a-InGaZnO (In:Ga:Zn = 2:1:3), O atom (bonded to 2 In, 1 Ga and 1 Zn at 1.85 to 2.41 Å), non-defective cell, melt-quench realization 4 by DFT-r2SCAN (remark: such values missed their lab check; a learned potential made the glass) => C_Q(¹⁷O) 2.64 MHz, quadrupole asymmetry parameter η 0.68
Ni solute at the Σ13 (431)/[1̄11] symmetrical tilt grain boundary of fcc Cu, one solute per 0.98 nm² of GB, occupying the Cu site that is most compressed by DFT-r2SCAN (remark: this method missed its lab check) => energy change on moving the solute from a substitutional site in bulk Cu to the segregation site 0.02 eV
CuI [F-43m], in shear on (111) along [-1-12], other stresses relaxed by DFT-PBEsol => true shear stress τ at γ = 1.4% 0.18 GPa, true shear stress τ at γ = 3.5% 0.44 GPa, true shear stress τ at γ = 7% 0.93 GPa, true shear stress τ at γ = 10.5% 1.44 GPa, true shear stress τ at γ = 14% 2.00 GPa, true shear stress τ at γ = 17.5% 2.58 GPa
amorphous In-Zn oxide (In:Zn = 1:5), 60 Zn atoms, defect-free, quenched sample 3 by DFT-r2SCAN (remark: such values missed their lab check; a learned potential made the glass) => ⁶⁷Zn C_Q magnitude averaged over all sites 20.4 MHz, magnitude of the ⁶⁷Zn quadrupole coupling constant C_Q averaged over the 53 atoms with 4 O nearest neighbors 19.7 MHz, magnitude of the ⁶⁷Zn quadrupole coupling constant C_Q averaged over the 6 atoms with 5 O nearest neighbors 20.6 MHz
second intermediate on the aqueous F⁻ pathway for breaking the Si-Si bond of the Si(OH)₃-SiF₃ silicon cluster, 3 further explicit waters, etchant at 1 mol/L, associative path; at this point: with the bond broken and a new group on the center by ωB97M-V/SMD//B3LYP-D4 => intrinsic atomic orbital (IAO) charge on the Si center 2.00 e, IAO partial charge of the leaving silicon atom 0.97 e, Si-F Wiberg bond order (new bond) 0.61
OH adsorbed on Si-terminated NiSi2(111) precovered with 10.4 O per nm², 1.15 nm² cell by rev-vdW-DF2 (remark: the surface itself rearranges; the layer rearranges into a lower form than its reference; may include a further rebuilding of the surface) => d_min(O–Si), adsorbate O to surface Si 1.64 Å, internal O-H bond length of the adsorbate 0.98 Å
N1 Nb1 [#187], interstitial Sn diffusion by optB86b-vdW on r2SCAN geometries (remark: not checked against measurements) => activation energy for migration within the (001) plane 3.24 eV, upper bound on the barrier to 3D long-range migration, Em 3.36 eV, formation energy of the highest transition state for Sn migration, referenced to bulk Sn 16.90 eV, relative energy of the true interstitial configuration, referenced to the most stable configuration with the atom on a host site 0.68 eV, activation energy for migration as a true interstitial, with no stop on a host atom's site 2.81 eV
GaN(0001) with Cl:Ga(top) = 3:4, ligand transfer Cl* + Al(CH3)3 → CH3* + AlCl(CH3)2, which hands CH3 to a top Ga atom (originally bonded to 3 N and 2 Cl), 1.05 nm² slab cell by RPBE//r2SCAN+rVV10 (remark: not checked against measurements; other bonds change too; the polar slab has an unscreened field) => ΔE (separated reactants → separated products) -0.59 eV, energy change on desorption of the gaseous product -1.08 eV
(2×1) reconstruction of clean Si(001), band of the symmetric Si-C stretch of CH bonded to three Si (mixed with the Si-P stretch of PH2 bonded to Si; one mode per cell) at the reacting site after the step PH3(g) → PH2* + H* (at the two atoms of one dimer (bare Si and bare C)), 2.4 nm² per periodic cell by r2SCAN+rVV10 (remark: the product may have lower forms) => mean length of the bonds involved in the stretch 1.960 Å, interatomic force constant along the bond axis, from the Cartesian Hessian 7.7 eV/Å²
decomposition of surface-bound CH₃CH(CH₂)OH to surface-bound CH₃C(CH₂)OH and hydrogen adatom on Pt(111) by harmonic transition-state theory on RPBE//rev-vdW-DF2 => log10(kf/s⁻¹) at 200 °C 11.3, log10(kf/s⁻¹) at 300 °C 11.7, log10(kf/s⁻¹) at 400 °C 12.0, 300 °C reverse rate constant per site at unit coverages, log10(k/s⁻¹) 8.7
an O vacancy with added F near the interface of SiO2 on Si0.75Ge0.25(001) strained to Si, 0.4 Å into the amorphous SiO2 from interface 1 by DFT-HSE06 (remark: one site in one model) => net spin polarization N↑ − N↓ in charge state +1 0.00 μB, nearest-neighbor distance of the F atom, to Si, charge state +1 1.706 Å, IAO-based partial atomic charge on F at total charge +1 -0.46 e
Ti₁ on bare wurtzite ZnO(101̄0) by HSE06+D3(BJ)//r2SCAN+rVV10 (remark: the same calculation in r2SCAN+rVV10 missed its lab check on metal adatoms; the adatom is metastable, as it's lower once it enters or rearranges the surface; the program warned about an electronic state) => adsorption energy relative to the free atom (negative = bound) -3.878 eV
the gas-phase protolysis BBr3 + H2O2 → BBr2OOH + HBr by ωB97M-V//ωB97X-D3(BJ) (remark: this method missed its lab check on activation energies) => enthalpy of activation at 298 K (singlet pathway, from separated reactants) 36.8 kJ mol⁻¹
Mo1 N1 [#62], interstitial He diffusion, in a 1 bar helium atmosphere, along [010] where transport is fastest, solute assumed to remain dilute and form no compounds by r2SCAN + harmonic transition-state theory (remark: not checked against measurements; the defect's cell may have distorted, which slightly raises its energy) => common logarithm of the permeability coefficient in atoms per metre per second at 100 °C -55.6, common logarithm of the permeability coefficient in atoms per metre per second at 400 °C -23.9, common logarithm of the permeability coefficient in atoms per metre per second at 800 °C -9.2
amorphous gallium-zinc oxide (5:1 Ga:Zn), O atom (bonded to 2 Ga and 2 Zn at 1.83 to 2.22 Å), non-defective cell, melt-quench realization 3 by HSE06 on r2SCAN geometries (remark: such values missed their lab check; a learned potential made the glass; the sign means little, as η is near 1) => C_Q(¹⁷O) -3.45 MHz
HCOOH* dissociating to HCO* + OH* on Mo(321) carrying 1.2 preadsorbed ethylbenzene per square nanometre, 1.67 nm² cell, PhEt: ethylbenzene by RPBE//rev-vdW-DF2 (remark: the clean surface's cell may differ in width) => ΔETS relative to the clean surface (gas-phase reference for both) 0.00 eV
amorphous indium-zinc oxide (5:1 In:Zn), O atom (bonded to 3 In and 1 Zn at 2.05 to 2.35 Å), non-defective cell, melt-quench realization 7 by DFT-r2SCAN (remark: such values missed their lab check; a learned potential made the glass) => C_Q(¹⁷O) 1.92 MHz, quadrupole asymmetry parameter η 0.69
amorphous gallium-zinc oxide (1:1 Ga:Zn), O atom (bonded to 1 Ga and 3 Zn; 3.34 Å from the defect) at an O vacancy holding two H (charge +2; as one H on metal and a hydroxyl; the missing O was bonded to 2 Ga and 1 Zn; nearest metals Ga at 1.5 Å, Zn at 2.4 Å, Ga at 2.5 Å, Zn at 3.1 Å and Zn at 3.3 Å) by HSE06 on r2SCAN geometries (remark: such values missed their lab check; a learned potential made the glass) => C_Q(¹⁷O) -2.96 MHz
a-Si₂N₂O, reaction Si-O + H2S → Si-SH + H-O of one molecule with one Si-O bond, product structure for one 1.64 Å bond taken as typical, between an attacked Si with 1 O and 3 N nearest neighbours and a leaving O with 2 Si at 133° to the bond by r2SCAN+rVV10 (remark: a learned potential made the glass; the attacked bond doesn't fully break) => attacked-Si Bader charge 3.04 e, net atomic charge of the leaving O from Bader analysis -1.52 e, AIM charge on the sulfur atom from the reactant molecule -0.66 e, QTAIM charge of the transferred H atom 0.66 e
gaseous CoH(cod)⁻, doublet, anion of: (1,5-cyclooctadiene)hydridocobalt by ωB97X-D3(BJ) => zero-point energy correction 5.005 eV
a-InGaZnO₄, reaction In-O + HBr → In-Br + H-O of one molecule with one In-O bond, at one typical 2.2 Å bond of the attacked InO5 unit, leaving-group O attached to 2 Zn and 2 In, its other bonds at 103°, 104° and 105° to this one by r2SCAN+rVV10 (remark: this method missed its lab check on reaction energies; a learned potential made the glass; other bonds change too; the search is unsure in glasses with a metal; the molecule falls apart with no barrier) => Gibbs free energy of reaction at 25 °C with each gas at 1 bar 1.95 eV, Gibbs free energy of reaction at 400 °C with each gas at 1 bar 2.57 eV, Gibbs free energy of reaction at 900 °C with each gas at 1 bar 3.37 eV
Zr(CH₃O) adsorbed on Si-terminated ZrSi₂(021) (axes c < a < b) by rev-vdW-DF2 => sum of net atomic Bader charges over the adsorbate 0.96 e, work function shift on adsorption at 1 adsorbate per 0.92 nm² -0.70 eV, highest harmonic vibrational frequency of the adsorbate 2984 1/cm
amorphous In-Zn oxide (In:Zn = 1:1), In atom (with a share of the trapped electrons; neighbours O at 2.11, 2.14, 2.26 and 2.46 Å; nearest metal In at 2.83 Å; 1.69 Å from the defect) at an O vacancy with one H 4.6 Å away (charge -1; as H on metal; the missing O was bonded to 3 In and 1 Zn; the metals nearest to the vacant site are In at 1.7 Å, In at 2.3 Å, In at 2.5 Å, In at 2.5 Å and Zn at 3.5 Å) by LAK on r2SCAN geometries (remark: such values missed their lab check, which had only other elements; a learned potential made the glass; it may ionize in a larger cell; metals trap two of the electrons, and in HSE06 such forms are almost never as stable as charge +1) => C_Q(¹¹⁵In) -168 MHz, quadrupole asymmetry parameter η 0.67
adsorbate-free β-Ga₂O₃(010), surface Ga atom (bonded to 3 O, and to O of the adsorbate; level with the adsorbate-free surface's top heavy atom; one of 2 alike) beside reacted H2O2 (split into O2 (on Ga) and 2 × H (on O)), adsorbed at a surface density of 0.73 × 10¹⁴ per cm² by r2SCAN ΔSCF on r2SCAN+rVV10 geometries (remark: its lab check passed, but had no case like this; the surface is metastable, as it has a lower form; other products may be lower) => gallium 2p3/2 core-electron binding energy shift (ΔCEBE) from the same level in the substrate 0.30 eV, initial-state Ga 2p3/2 chemical shift referenced to the substrate signal 0.23 eV, final-state component of the Ga 2p3/2 CLS (referenced to the substrate line) 0.07 eV
amorphous Al₂O₃ with a surface fluorine density of 7.2 nm⁻², surface Al atom (bonded to 2 F and O, and to Cl of the adsorbate; 0.2 Å above the adsorbate-free surface's top heavy atom) beside reacted SiHCl3 (split into Cl2HSi (on O) and Cl (on Al)), adsorbed at a surface density of 0.90 × 10¹⁴ per cm² by HSE06 ΔSCF on r2SCAN+rVV10 geometries (remark: its lab check passed, but had no case like this; one small patch, and a learned potential made the glass; the surface is metastable, as it has a lower form; other products may be lower) => aluminum 2p3/2 core-electron binding energy shift (ΔCEBE) from the same level in the substrate -0.35 eV
amorphous In-Ga-Zn oxide (In:Ga:Zn = 5:1:6), O atom (of a hydroxyl; neighbours In at 2.19 Å (which has 5 O), In at 2.19 Å (6 O), In at 2.25 Å (5 O); H at 0.969 Å; 0.97 Å from the defect) at interstitial H (charge +1; as a hydroxyl; nearest metals In at 2.5 Å, In at 2.6 Å, In at 2.7 Å, Ga at 2.7 Å and Zn at 3.0 Å) by LAK with a full core hole on r2SCAN geometries (remark: such values missed their lab check; a learned potential made the glass) => oxygen K-edge absorption threshold shift ΔE relative to the same atom in the absence of the defect 2.46 eV, E_centroid(with defect) − E_centroid(without defect) for the same atom's O K-edge absorption 0.91 eV
formation of SiCl₂SiCl₃* and Cl* from Si₂Cl₆* on the Co/Si-terminated CoSi(100) slab with PF₃ preadsorbed at a surface density of 3.4 nm⁻², slab cell with a surface area of 1.17 nm² by optB88-vdW//rev-vdW-DF2 (remark: the same calculation in rev-vdW-DF2 missed its lab check on clean surfaces' barriers) => Ea from the adsorbed reactant 0.15 eV, transition-state energy referenced to the vapor-phase reactant -1.10 eV, ΔETS relative to the clean surface (gas-phase reference for both) 0.57 eV
the first intermediate in the aqueous cleavage of the Si-C bond of SiF3-CF3 (a cluster model of a low-k film, as made or after a plasma) by F⁻, 3 further explicit waters, etchant at 1 mol/L, associative path; at this point: adduct by ωB97M-V/SMD//B3LYP-D4 => Wiberg bond index of the Si–C bond to the leaving group 0.63, intrinsic atomic orbital (IAO) charge on the Si center 1.94 e, IAO partial charge of the leaving carbon atom 0.54 e
a-InGaZnO (In:Ga:Zn = 1:1:2), Zn atom (bonded to 5 O; 3.68 Å from the defect) at an O vacancy holding one H (charge +1; as H on metal; the missing O was bonded to 2 Ga and 1 Zn; nearest metals Ga at 1.8 Å, Zn at 2.2 Å, Ga at 2.9 Å, Zn at 3.1 Å and Zn at 3.2 Å) by LAK on r2SCAN geometries (remark: such values missed their lab check; a learned potential made the glass; includes a lasting rearrangement of the glass) => zinc-67 quadrupolar coupling C_Q 26.5 MHz
bare AlN(10-10), ordered monolayer of the carboxylic acid C8H8O2 (R-COOH → RCOO* + H*, R = benzyl, H* on a surface anion), 2.59 molecules per nm², 2 per cell by rev-vdW-DF2 (remark: not checked against measurements) => SAM formation energy per molecule vs the unfunctionalized surface and gas-phase precursor (negative if exothermic) -4.99 eV, reaction energy per unit area relative to the uncoated surface and gas-phase molecules (negative = favorable) -12.9 eV/nm²
zinc-blende GeSi [F-43m], O on Ge's site, ordered model, charge -1, 1 unpaired electron, O relaxed off the site, like an interstitial beside a vacancy by DFT-HSE06 (remark: from a small supercell, whose images affect the defect strongly) => distance r(O–Si) to the 2 nearest Si atoms adjacent to O or to its site before relaxation 1.67 Å, O–Si bond-stretching force constant k (2 closest Si among the neighbours of O and of its original site) 17.8 eV/Å², d(O–Si) for the 3rd–4th closest Si atoms among the neighbours of O and of its original site 3.10 Å, stretching constant k(O–Si) for the 3rd–4th nearest Si among atoms neighboring O or its starting site 0.7 eV/Å²
IrO2 [P42/mnm], rutile-type structure, in shear on (110) along [001], other stresses relaxed by DFT-r2SCAN => elastic strain energy per atom at a shear strain of 1.4% 0.8 meV/atom, elastic strain energy per atom at a shear strain of 3.5% 4.8 meV/atom, elastic strain energy per atom at a shear strain of 7% 19.0 meV/atom, elastic strain energy per atom at a shear strain of 10.5% 42.5 meV/atom, elastic strain energy per atom at a shear strain of 14% 75.1 meV/atom, elastic strain energy per atom at a shear strain of 17.5% 116.4 meV/atom